First-principles data

Within r²SCAN, amorphous Ge49Sb15Se36 (remark: a learned potential made the glass) is found to have a zero-frequency dielectric constant of 23.6.

Within r2SCAN with HSE06's shift, amorphous Se0.71Ge0.29 (remark: a learned potential made the glass; this method failed a lab check: Tauc gap, between like materials) is found to have a calculated E_Tauc of 1.69 eV.

Within r2SCAN+D3, amorphous S0.665Si0.2Ge0.135 (remark: a learned potential made the glass) is found to have a calculated electronic band gap ignoring tail states of 2.59 eV.

Within r2SCAN with HSE06's shift, amorphous Ge17Se55S28 (remark: a learned potential made the glass; this method failed a lab check: Tauc gap, between like materials) is found to have a calculated E_Tauc of 1.89 eV.

amorphous Si0.71La0.29O1.86 was studied in r2SCAN with HSE06's shift (remark: a learned potential made the glass), where its index of refraction (n) for 633 nm light equals 1.666.

Within r2SCAN+rVV10, amorphous Se0.54Sb0.26Ge0.2 (remark: a learned potential made the glass) is found to have a density (d) of 4.989 g/cc, an E-modulus of 22.0 GPa, an average atomic coordination of 2.71, an average nearest-neighbor bond length of 2.560 angstrom and a formation energy per atom (E_form) of -0.150 eV per atom.

Within HSE, amorphous 54SiO2·26.3La2O3·14.6Al2O3·5.1Ta2O5 (remark: a learned potential made the glass) is found to have a calculated band gap Eg including band-tail states of 5.52 eV.

amorphous silicon aluminum boron oxynitride (Si0.56Al0.23B0.21O0.965N0.543) was studied in r²SCAN (remark: a learned potential made the glass), where its zero-frequency dielectric constant equals 6.14.

Within r2SCAN+rVV10, amorphous silicon boron calcium oxynitride (Si0.54B0.25Ca0.21O1.405N0.174) (remark: a learned potential made the glass) is found to have an average nearest-neighbor bond length of 1.813 angstrom and a formation energy per atom (E_form) of -2.72 eV per atom.

Within r2SCAN+rVV10, amorphous Si0.59Al0.27Ca0.14O1.72 (remark: a learned potential made the glass) is found to have a density (d) of 2.544 g/cc, an E-modulus of 74.2 GPa, a mean cation coordination number of 4.32, an average nearest-neighbor bond length of 1.812 angstrom and a formation energy per atom (E_form) of -3.08 eV per atom.

Within r²SCAN, amorphous P15Ge11Te39Se35 (remark: a learned potential made the glass) is found to have a zero-frequency dielectric constant of 17.6.

Within r2SCAN+rVV10, amorphous Se0.92Ge0.08 (remark: a learned potential made the glass) is found to have a density (d) of 4.194 g/cc, an E-modulus of 11.9 GPa, an average atomic coordination of 2.16, an average nearest-neighbor bond length of 2.365 angstrom and a formation energy per atom (E_form) of 0.0184 eV per atom.